Crystal	Symmetry	System	experiment	Theory	Remark	Result
CsRbAu2O2	Immm	-	-	optB88-vdW	-	bulk elastic modulus 35 GPa
Zr-Cd-Pb compound Zr₅CdPb₃	#193	neutral cadmium vacancy (V_Cd), 36-atom cell, from the pure elements	-	DFT (r2SCAN)	-	defect formation enthalpy ΔHf 0.69 eV
Ta-Cr compound Ta₁₂Cr	#166	-	-	PET-MAD-S 1.6 (machine-learned potential)	-	cell volume per atom 18.0 Å^3/atom
Au-Ag-Bi compound AuAg₁₄Bi	#38	neutral bismuth antisite on the silver site (Bi_Ag) (site 5 of 7), 32-atom cell	-	DFT (r2SCAN)	-	average outward movement of the atoms coordinating the defect site 0.077 Å; largest displacement of a host atom 0.105 Å
2H-TaS₂	-	two-dimensional crystal, 2 layers	-	r²SCAN+D3(BJ)	doubtful: the average over energy may be far from the value at the Fermi level itself, and can even change the other way	near-Fermi-level density of states (DOS, window half-width ≈ 0.2 eV) 0.758 states/eV per atom
Ag-In-Sn compound Ag₈In₂Sn	#2	neutral tin antisite on the indium site (Sn_In), 33-atom cell, from the pure elements	-	hybrid DFT (HSE06)	doubtful: it includes the strain energy of another functional's geometry	defect formation enthalpy ΔHf 0.32 eV
YB	R-3m	neutral B vacancy, 28-atom cell	-	AM05	-	near-Fermi-level density of states (DOS, window half-width ≈ 0.4 eV) 0.750 states/eV per atom
CuPdBiSe₃ (copper palladium bismuth selenide)	#19	(010) facet, 4.0 Å film	-	optB88-vdW	doubtful: it includes the strain energy of another functional's geometry	surface formation energy 0.59 J/m^2
(101)-oriented tetragonal rutile VO₂ surface	-	9.5 Å film	-	hybrid DFT (HSE06)	doubtful	electron affinity χ 5.03 eV
Y4Ge7	P21	Sb substituting for Ge (site 2 of 7), 1 in 28	-	DFT (r2SCAN)	doubtful: the cells may differ in a second way, such as a distortion that only some of them made, so their differences needn't come from the stated change	mean dopant–neighbour distance over the 3 closest atoms 2.878 Å; relative change in mean atomic volume 1.253 %
BaTiO3	C2221	-	BaTiO3 (tetragonal, P4mm): band gap = 3.3 eV	hybrid DFT (HSE06)	-	calculated max. energy gap near EF 3.661 eV; calculated occupied-unoccupied gap 3.661 eV
Sc-Pd-In compound Sc₃Pd₂In₃	#189	-	-	OFR2	-	near-Fermi-level density of states (DOS, window half-width ≈ 0.4 eV) 0.577 states/eV per atom
SrNi4O8	R-3m	Ge substituting for O (site 2 of 2), 1 in 16	-	HISS	-	calculated max. energy gap near EF 1.233 eV; calculated occupied-unoccupied gap 1.233 eV; total spin magnetic moment of the cell 6 μ_B; largest local magnetic moment (spin contribution) 1.748 μ_B
W₃S₅Te	#8	-	-	r²SCAN+D3(BJ)	doubtful	me* 0.55 m_e
SrCuNiF₆ (strontium copper nickel fluoride)	#5	neutral interstitial fluorine (Fᵢ), 27-atom cell	-	hybrid DFT (HSE06)	-	calculated occupied-unoccupied gap 1.184 eV; total spin magnetic moment of the cell 10 μ_B; largest local magnetic moment (spin contribution) 1.846 μ_B
KMnCl3	P-1	neutral Mn vacancy, 30-atom cell	-	DFT (r2SCAN)	-	total spin magnetic moment of the cell 3 μ_B; largest local magnetic moment (spin contribution) 4.406 μ_B
ordered Hf₀.₅Ti₀.₅SSe	#10	-	-	vdW-DF2	-	shear modulus (VRH average) 18.66 GPa; modulus of elasticity (Hill average) 46.68 GPa; Poisson's ratio (Hill) 0.251
W-Ag compound W₅Ag₂	#12	(110) facet, 4.4 Å film	-	r²SCAN+SOC	-	E_vac − EF 4.43 eV
V₄ZnC₂S	#187	-	-	DFT (PBEsol)	-	near-Fermi-level density of states (DOS, window half-width ≈ 0.2 eV) 0.672 states/eV per atom; shear modulus (VRH average) 124.6 GPa; modulus of elasticity (Hill average) 306.2 GPa; single-crystal elastic constant C11 365.6 GPa; single-crystal elastic constant C12 85.08 GPa; single-crystal elastic constant C13 126.2 GPa
hexagonal La₂O₂S	#164	-	-	DFT (r2SCAN)	-	calculated energy gap 3.39 eV
Y6In2O	Fm-3m	neutral Y vacancy, 36-atom cell, from the pure elements	-	DFT (LDA)	doubtful: it includes the strain energy of another functional's geometry	defect formation enthalpy ΔHf 1.81 eV
Pd₅HgAs (palladium mercury arsenide)	#123	neutral interstitial mercury (Hgᵢ), 28-atom cell	-	DFT (PBEsol)	-	near-Fermi-level density of states (DOS, window half-width ≈ 0.4 eV) 0.320 states/eV per atom
Hf-Pt-Au-Al compound Hf₈PtAu₁₅Al₈	#216	-	-	HSEsol	doubtful	near-Fermi-level density of states (DOS, window half-width ≈ 0.4 eV) 0.195 states/eV per atom
Nb18AlB35	R3m	-	-	OFR2	-	near-Fermi-level density of states (DOS, window half-width ≈ 0.4 eV) 0.349 states/eV per atom
Nb₅Pd₄As₄ (niobium palladium arsenide)	-	(110)-oriented film, about 7 Å thick, with Au for the outermost Pd	-	DFT (r2SCAN)	-	E_vac − EF 4.68 eV
Pd-Au-Ag compound PdAuAg₄	#12	-	-	DFT (PBEsol)	-	bulk elastic modulus 140 GPa
Ba₂CN₂Br₂	#12	selenium-for-bromine substitution (Se_Br), 1 in 8	-	r²SCAN+D3(BJ)-ATM	-	total spin magnetic moment of the cell 1 μ_B; largest local magnetic moment (spin contribution) 0.746 μ_B
(100)-oriented ordered Ga₀.₆Al₀.₄P surface	#5	12.9 Å film	-	DFT (r2SCAN)	-	valence band maximum below the vacuum level 5.08 eV
V₂PtSi₂ (vanadium platinum silicide)	#127	(100) facet, 9.3 Å film	-	vdW-DF3-opt2	-	E_vac − EF 4.40 eV
(110)-oriented Ba₂PN₃ surface	#63	16.4 Å film	-	DFT (r2SCAN)	-	average nearest-neighbor distance 1.995 Å; height difference between the highest and lowest nuclei in the film 16.43 Å; closest atom–atom distance 1.590 Å
Sc4AlN5	I4/m	-	-	DFT (r2SCAN)	-	length of lattice vector a 6.988 Å; unit cell dimension c 4.461 Å
Bi3SbS2Se2Te2	Pm	-	-	r²SCAN+D3(BJ)	-	formation energy from the elements -0.36 eV per atom